Relaxed structures from a DFT study of the gas-phase ligand exchange HfH3Cl + SiH4 → HfH4 + SiH3Cl

They can include metastable forms and fragments. Learned potentials proposed many of the starting structures.

The products' complex (1 Cl, 7 H, 1 Hf and 1 Si atoms, singlet), relaxed in ωB97X-D3(BJ):
10
pbc="F F F"
Hf -0.189 1.008 -0.836
Cl -0.203 -1.259 2.785
H 0.544 -0.773 -0.939
H -2.01 1.316 -0.726
H 0.261 1.015 -2.631
Si 0.233 -1.069 0.754
H 0.822 -2.392 0.492
H 0.729 2.401 -0.035
H -1.142 -0.538 0.304
H 0.953 0.291 0.831
